Simulation summary

Q: What does r2SCAN+rVV10 give for BaAs$_3$(201) in C2/m, No. 12?
A: The surface energy is 0.7 J/m^2.

Q: What does DFT-r2SCAN give for SrZn$_2$O$_3$ in Pnma, No. 62?
A: The modulus of elasticity in shear is 40 GPa and the Young's modulus of elasticity is 107 GPa.

Task: estimate the a search for surface states (r2SCAN) result for TiSn$_2$O$_6$ in P4$_2$/mnm, No. 136.
Answer: calculated surface E$_g$ with a semi-local functional 1.59 eV

Task: estimate the G₀W₀@r2SCAN (with r2SCAN's spin-orbit coupling added) result for YAs15O24 in Pm.
Answer: calculated E$_g$^dir (G0W0+SOC) 4.55 eV and calculated energy of the minimum direct gap above E$_g$ in G₀W₀ with SO coupling 0.05 eV

Q: What does r2SCAN+rVV10 give for Ba$_9$Y$_2$Si$_6$O$_{24}$ in R-3, No. 148?
A: The modulus of elasticity in shear is 50 GPa and the Young's modulus of elasticity is 125 GPa.

Task: estimate the r2SCAN+rVV10 result for Nd$_5$Tl$_2$Te$_2$ in Cmce, No. 64.
Answer: modulus of elasticity in shear 24 GPa and Young's modulus of elasticity 63 GPa

Q: What does DFT-r2SCAN give for Tl$_3$SbS$_3$ in R3m, No. 160?
A: The density ρ is 6.79 g/cm³, the formation energy with respect to competing phases is -8 meV atom⁻¹ and the E$_{coh}$ is 2.96 eV atom⁻¹.

Q: What does DFT-r2SCAN give for a neutral missing Cu atom in BaCu$_4$S$_4$ in I4/m, No. 87?
A: The change in net spin moment caused by a single vacancy is 0.00 Bohr magnetons.

Task: estimate the RPBE result for the (111) surface of BaPt2 in Fd-3m.
Answer: RPBE-calculated hydrogen adsorption energy ΔE_H* -1.123 eV, RPBE E$_{ad}$(CO) -2.55 eV and difference in adsorption energy (H minus CO) calculated with the RPBE functional 1.43 eV

Q: What does DFT-PBEsol give for Heusler Ni$_2$ZrGa?
A: The modulus of elasticity in shear is 28 GPa and the Young's modulus of elasticity is 80 GPa.

Task: estimate the DFT-r2SCAN result for Mg$_{16}$Cr$_7$SbN$_{24}$ in Pm, No. 6.
Answer: density ρ 3.50 g/cm³, formation energy with respect to competing phases 39 meV atom⁻¹ and E$_{coh}$ 4.33 eV atom⁻¹

Q: What does DFT-r2SCAN give for Nb$_3$C(120) in Pmmn, No. 59?
A: The surface energy is 2.7 J/m^2.

Q: What does r2SCAN+U, at the ground state's structure give for Sr$_3$Zr$_2$O$_7$ in I4/mmm, No. 139?
A: The Ce(III) 5d level depth below E$_C$ (est.) is -0.02 eV.

Task: estimate the r2SCAN+rVV10 result for sulvanite-type Cu3TaS4 in P-43m.
Answer: net magnetic moment μ 0.0 μB per atom

Q: What does r2SCAN+U give for nickel orthotitanate in Fd-3m, No. 227?
A: The modulus of elasticity in shear is 75 GPa and the Young's modulus of elasticity is 199 GPa.

Task: estimate the r2SCAN+rVV10 result for BiGaTeO$_6$(11-24) in P-31c, No. 163.
Answer: surface energy 1.1 J/m^2

Task: estimate the vdW-DF-cx result for Ge$_3$As$_2$Te$_6$ in R-3m, No. 166.
Answer: net magnetic moment μ 0.0 μB per atom

Q: What does DFT-r2SCAN give for Ag$_{24}$Sb$_7$SiS$_{32}$(110) in Cm, No. 8?
A: The surface energy is 0.2 J/m^2.

Task: estimate the revTPSS result for Zr$_2$V$_2$C$_3$ in C2/m, No. 12.
Answer: formation energy from the elements -0.8 eV atom⁻¹

Task: estimate the DFT-r2SCAN result for Bi$_{10}$Mo$_3$O$_{24}$(31-1) in C2, No. 5.
Answer: surface energy 0.5 J/m^2

Q: What does r2SCAN+rVV10 give for MnMo$_2$Te$_4$ in C2/m, No. 12?
A: The average volume per atom is 24 A^3/atom.

Task: estimate the r2SCAN+U result for spinel zinc manganite(001).
Answer: adsorption energy for H$_2$O bound to a cationic metal or metalloid centre -1.19 eV, adsorption energy for CO bound to a cationic metal or metalloid centre -0.51 eV and CO adsorption energy minus H$_2$O adsorption energy on a metal/metalloid cation 0.68 eV

Task: estimate the band alignment in G0W0 (on r2SCAN's bands) result for the (001) surface of Sr2WO5 in Pnma (remark: the crystal distorts in a learned potential).
Answer: quasiparticle ionisation energy (IE) from G_0W_0 5.45 eV and depth of the G0W0 quasiparticle conduction band edge below the vacuum level 0.53 eV

Task: estimate the DFT-r2SCAN result for Zr3O in R-3c.
Answer: density ρ 6.68 g/cm³, formation energy with respect to competing phases -13 meV atom⁻¹, E$_{coh}$ 6.50 eV atom⁻¹ and total DOS at the Fermi energy 0.34 per eV per atom

Task: estimate the DFT-r2SCAN result for the (10-10) surface of BaMg6Ag4 in P-6m2.
Answer: surface energy 0.7 J/m^2

Q: What does DFT-r2SCAN give for B in an interstitial position in manganese germanium nitride in Pna2$_1$, No. 33 (remark: with one N atom pushed out of its site, with the framework broken)?
A: The B–host binding energy for a single guest atom is -2.84 eV.

Task: estimate the DFT-r2SCAN result for Nb$_2$ReOs in Fm-3m, No. 225.
Answer: modulus of elasticity in shear 119 GPa and Young's modulus of elasticity 314 GPa

Task: estimate the DFT (LDA) result for Ti$_5$VRh$_6$ in Immm, No. 71.
Answer: average volume per atom 14 A^3/atom

Q: What does DFT-r2SCAN give for SrFeIrO$_6$ in P312, No. 149?
A: The formation energy from the elements is -1.6 eV atom⁻¹.

Task: estimate the DFT-HSE06 result for magnesium orthovanadate in Cmce, No. 64.
Answer: calculated energy gap 5.0 eV
In the lab, Mg3V2O8 (Cmce) shows an optical gap of 3.85 eV (fundamental absorption boundary, optical absorption).

Task: estimate the DFT-r2SCAN result for the (010) surface of YNiGa2 in Cmcm (no spin).
Answer: surface energy 1.3 J/m^2

Task: estimate the DFT-HSE06 result for Ag$_2$MgGeO$_4$ in I-4, No. 82.
Answer: formation energy from the elements -1.4 eV atom⁻¹